Simulation summary

AgGaCl3Br (P1) (+2% [100] uniaxial strain) was studied in DFT-PBEsol, where its theoretical bandgap energy equals 2.99 eV.